First-principles data

F-43m ZnTe(100) with a Fm-3m PbSe(100) overlayer, coincidence cell 2 | r2SCAN+rVV10 with dielectric-dependent hybrid r2SCAN band edges (remark: this method missed its lab check) | valence band offset E_v(film) − E_v(substrate) 0.13 eV | conduction band offset E_c(film) − E_c(substrate) -1.80 eV
NiSi on 4H-SiC(000-1) | r2SCAN | interface energy per unit area 1.95 J/m^2
Nb3Sn/O-terminated diamond(001) contact | r2SCAN with HSE06 band edges (remark: this method failed its lab check) | n-type barrier height 3.27 eV | p-type barrier height 2.03 eV
Sc3CoC4/diamond(001) contact | r2SCAN with HSE06 band edges (remark: this method failed its lab check) | n-type barrier height 3.90 eV | p-type barrier height 1.39 eV
GaAs0.3125Sb0.6875/Hg0.0625Cd0.9375Se on GaSb(110) | HSE06 with spin–orbit coupling (remark: this method failed a lab check: barrier for electrons) | conduction band offset E_c(second layer) − E_c(first layer) -0.237 eV
I4/mmm MoSi2(001)/C2/m CuNbO3(110) interface | r2SCAN+rVV10 (remark: this method failed a lab check: work of separation) | work per unit area to separate the interface into two free surfaces 1.87 J/m^2
ZrNi3 on Ge(001) | r2SCAN with HSE06 band edges (remark: this method failed its lab check) | n-type barrier height 0.40 eV | p-type barrier height 0.26 eV
Cmcm TiSi2(010)/I4/mmm Sr4As2O(001) interface | r2SCAN+rVV10 | shortest distance across the interface 2.51 Å | interfacial dipole energy 2.10 eV
CaAg/β-Ga2O3(100) contact | r2SCAN | interface energy per unit area -3.26 J/m^2
a-Ti0.6Ba0.4O1.6/GaN insulator-semiconductor interface | dielectric-dependent PBE0 (remark: a learned potential made the glass) | calculated insulator bandgap E_g 5.710 eV
F-43m AlAs(100) with an I4/mmm BaO2(001) overlayer | r2SCAN+rVV10 with HSE06 band edges | valence band offset E_v(film) − E_v(substrate) -0.59 eV | conduction band offset E_c(film) − E_c(substrate) 1.28 eV
a-Dy0.8Al0.2O1.09N0.27/InGaAs2 insulator-semiconductor interface | r2SCAN (remark: a learned potential made the glass; this method failed its lab check) | volumetric mass density of the gate dielectric 7.362 g cm⁻³ | electronic dielectric constant of the gate insulator 4.083
F-43m GaP(110) with a Cmcm La3TaO7(001) overlayer | r2SCAN+rVV10 with HSE06 band edges | valence band offset E_v(film) − E_v(substrate) -2.82 eV | conduction band offset E_c(film) − E_c(substrate) -0.11 eV
P-62m TaN(10-10) on I41/a BaAu2O4(110) | r2SCAN+rVV10 | shortest distance across the interface 1.81 Å | interfacial dipole energy -0.72 eV
amorphous Si0.9Ba0.1O1.9 on GaN | r2SCAN with hybrid band edges (remark: a learned potential made the glass; this method failed a lab check: barrier for electrons) | electron barrier height 3.676 eV
WSTe/HfNBr vdW heterojunction | r2SCAN+rVV10 with HSE06 band edges | conduction band offset E_c(top layer) − E_c(bottom layer) 1.102 eV
MgPd/GaSb(001) contact | r2SCAN with HSE06 band edges (remark: this method failed its lab check) | n-type barrier height 0.27 eV | p-type barrier height 0.26 eV
Fm-3m Ag(110) on Pm-3n Mo3Si(110) | r2SCAN+rVV10 | work per unit area to separate the interface into two free surfaces 3.34 J/m^2 | shortest distance across the interface 2.71 Å | work function of the film minus that of the substrate 0.39 eV
Pt2Ga3/β-Ga2O3(001) contact | r2SCAN | interface energy per unit area 1.15 J/m^2
Al(111) on TaSi2(0001) (C40 structure) | r2SCAN+rVV10 | reversible work per unit area to separate the interface into two free surfaces 3.10 J/m^2 | work of adhesion (limited to the metal's work of cohesion) 2.06 J/m^2 | Young contact angle θ_Y 0 ° | film–substrate separation 2.20 Å
P-3m1 HfS2(0001) with a Cmcm MgTi2O5(001) overlayer | r2SCAN+rVV10 with HSE06 band edges | valence band offset E_v(film) − E_v(substrate) 0.54 eV | conduction band offset E_c(film) − E_c(substrate) 3.15 eV
P6/mmm YGa2(10-11)/P21/c As2S3(010) interface | r2SCAN+rVV10 (remark: this method failed a lab check: work of separation) | work per unit area to separate the interface into two free surfaces 0.94 J/m^2
InNb/a-SiO2 interface | r2SCAN with HSE06 band edges (remark: a learned potential made the glass; doubtful) | p-type barrier height 5.163 eV
Cm AlGa3N4(010) [wurtzite (11-20)]/F-43m ZnSe(110) interface | r2SCAN+rVV10 | work per unit area to separate the interface into two free surfaces 0.76 J/m^2 | shortest distance across the interface 2.01 Å | interfacial dipole energy -0.08 eV
AlPSb (Sb content 93.75%)/CdSSe (Se content 56.25%) heterojunction grown on GaSb(110) | HSE06 with spin–orbit coupling | valence band offset E_v(first layer) − E_v(second layer) 1.327 eV | calculated band gap E_g of the first layer 1.468 eV | calculated band gap E_g of the second layer 1.520 eV
Ba0.5Sr0.5HfO3/BaZrO3 heterojunction grown on BaZrO3(001) | a dielectric-dependent hybrid with spin–orbit coupling | valence band offset E_v(first layer) − E_v(second layer) -0.100 eV | calculated band gap E_g of the first layer 5.913 eV | calculated band gap E_g of the second layer 5.163 eV
I-42d ZnGeAs2(110) with a P21/c SrNb2O6(010) overlayer | r2SCAN+rVV10 with HSE06 band edges | valence band offset E_v(film) − E_v(substrate) -3.75 eV | conduction band offset E_c(film) − E_c(substrate) -0.26 eV
PdGa5/ZnSe(001) contact | r2SCAN | interface energy per unit area 0.49 J/m^2
Pa-3 FeS2(100) on Cmc21 SrBi2Ta2O9(100) | r2SCAN+rVV10 | shortest distance across the interface 2.04 Å | interfacial dipole energy -0.80 eV
GaAs/InAlP (In content 18.75%) heterojunction grown on GaAs(110) | HSE06 with spin–orbit coupling | conduction band offset E_c(second layer) − E_c(first layer) -0.015 eV | valence band offset E_v(first layer) − E_v(second layer) 0.855 eV | calculated band gap E_g of the first layer 1.304 eV | calculated band gap E_g of the second layer 2.145 eV
R-3m Bi(0001) on Pnma Sb2S3(100) | r2SCAN+rVV10 with HSE06 band edges (remark: this method failed a lab check: a barrier's change between two metals on one substrate) | n-type barrier height 0.25 eV | p-type barrier height 1.54 eV
P63/mcm Hf5Si3(10-10)/Cmme Pb2OClF(010) interface | r2SCAN+rVV10 | shortest distance across the interface 2.50 Å | interfacial dipole energy -0.87 eV